## MgZnSiO4 (Cm)
LAK results
remark: doubtful: it includes the strain energy of another functional's geometry
formation energy: -2.54 eV/atom

## Ta5CN4 (#187)
r²SCAN results
density of states within about 0.4 eV of the Fermi level: 0.288 states/eV per atom

## 1T-PtSe2 (#164), substitutional B on the Pt site (BPt), 1 in 9
HISS results
density of states within about 0.4 eV of the Fermi level: 0.142 states/eV per atom

## intermetallic NbMn8Ru3 (#156), neutral Mn-on-Ru antisite defect (MnRu) (next to 12 Mn, 1 Nb and 3 Ru), 36-atom cell, from the pure elements
PET-OMat-S (machine-learned potential) results
formation energy: 0.20 eV

## IrSnSe4 (C2/m), Cl substituting for Se (next to 1 Ir and 2 Sn), 1 in 24
r²SCAN-L results
density of states within about 0.4 eV of the Fermi level: 0.568 states/eV per atom

## intermetallic MgZr2 (#12)
GGA-PBEsol results
remark: doubtful: it relaxed to a cell whose proportions differ from the given one's by over 8%
density of states within about 0.2 eV of the Fermi level: 0.735 states/eV per atom
mean Fermi velocity: 3.765 10⁵ m/s

## strontium vanadium oxide SrV3O8 (#12), (1 1 0) slab, 14.0 Å film
LDA results
largest spin moment on one atom: 0.909 μB

## tantalum palladium sulfide Ta2PdS6 (#12), substitutional Se on the S site (SeS) (site 2 of 3), 1 in 18
optB88-vdW results
remark: doubtful: it includes the strain energy of another functional's geometry
substitution energy: 0.65 eV

## TiWCN (#143), substitutional vanadium on the Ti site (site 3 of 3), 1 in 9
HSE06 results
substitution energy: 0.50 eV

## mercury sulfide HgS (#136)
HSE06 results
computed smallest direct gap: 0.515 eV
experiment: HgS (α, P3121): band gap 2.03 eV (direct)

## intermetallic VCu3Ru5 (#44)
r²SCAN+D3(BJ)-ATM results
density of states within about 0.4 eV of the Fermi level: 0.803 states/eV per atom

## FeCo4Ni (P3m1), (11-20) surface, 3.7 Å film
GGA-PBEsol results
surface energy: 2.84 J/m2

## intermetallic VPt3 (#221), substitutional Y on the vanadium site (Y_V), 1 in 8
MACE-MPA-0 (machine-learned potential) results
substitution energy: -1.73 eV

## Ge3C5 (Cm)
PET-OMAD-S+D3(BJ) (machine-learned potential) results
shear modulus (Hill average): 151.8 GPa
Young's modulus (Hill average): 366.1 GPa
highest zone-centre vibration of the computed cell: 896.1 cm⁻¹
Poisson's ratio (Hill average): 0.206
Vickers hardness (empirical estimate): 22.92 GPa
longitudinal speed of sound in a polycrystal: 8.478 km/s

## AuAsO3(1 0 0) surface (#12), 9.7 Å film
rVV10 results
remark: doubtful: it includes the strain energy of another functional's geometry
surface energy: 0.70 J/m2

## rubidium mercury oxide Rb2HgO2 (#139), (1 1 0) slab, 8.7 Å film
GGA-PBEsol results
computed band gap: 2.21 eV

## intermetallic ZrRuRhGa(1 1 0) surface (#216), 6.6 Å film
SCAN+rVV10 results
work function: 4.32 eV

## inverse Heusler Mn2CoGe (#216)
GGA-PBEsol results
remark: doubtful
volume: 11.3 Å³/atom

## Sc2SbSe(0 0 1) surface (#62), 6.7 Å film
r²SCAN results
density of states within about 0.2 eV of the Fermi level: 1.187 states/eV per atom

## BeNi2Si (P4/mmm), neutral Be vacancy, 32-atom cell
GGA-PBEsol results
density of states within about 0.4 eV of the Fermi level: 0.471 states/eV per atom

## Ba3SiO5 (#215), substitutional Sb on the Si site (SbSi), 1 in 4
GGA-PBEsol results
net spin moment of the cell: 1 μB
largest spin moment on one atom: 0.140 μB

## magnesium cadmium oxide MgCdO2 (#59), (0 1 0) slab, 6.7 Å film
HSEsol results
ionization energy: 5.79 eV

## CaZnGe (P63/mmc), (11-20) surface, 8.5 Å film
PET-OMat-S (machine-learned potential) results
surface energy: 0.98 J/m2

## InAl3P4 (P-4m2), neutral P interstitial, 64-atom cell, from the pure elements
TM results
remark: doubtful: it includes the strain energy of another functional's geometry
formation energy: 2.96 eV

## yttrium palladium silicide YPd5Si (#123), neutral Si monovacancy (VSi), 28-atom cell, from the pure elements
r²SCAN results
formation energy: 3.94 eV

## indium selenide In3Se4 (#166), substitutional Co on the In site (CoIn) (3-fold site), 1 in 12
BEEF-vdW results
remark: doubtful
substitution energy: 1.27 eV

## strontium phosphide SrP3 (#12), substitutional Sn on the P site (SnP) (site 2 of 4), 1 in 24
r²SCAN+SOC results
remark: doubtful
substitution energy: 0.87 eV

## scandium indium oxide Sc4In2O (#139), (0 0 1) slab, 22.6 Å film
v2-sregTM results
density of states within about 0.2 eV of the Fermi level: 0.530 states/eV per atom

## intermetallic CaPt4Ga6 (#187), substitutional Hg on the Ga site (HgGa) (5-fold site), 1 in 18
OFR2 results
density of states within about 0.4 eV of the Fermi level: 0.371 states/eV per atom

## intermetallic Co3Pt4Cu(1 1 0) surface (#123), 9.5 Å film
HISS results
remark: doubtful: the cells may be in different spin or electronic states, so their differences needn't come from the stated change
work function: 4.85 eV

## kotulskite (PdTe) (#194), substitutional P on the Pd site (PPd), 1 in 16
SG4 results
density of states within about 0.4 eV of the Fermi level: 0.535 states/eV per atom

## hafnium tantalum silicide HfTaSi (#139), (0 0 1) slab, 14.5 Å film
r²SCAN results
mean distance to the nearest neighbour: 2.726 Å
distance between the film's outermost nuclei: 11.96 Å
shortest distance between two atoms: 2.704 Å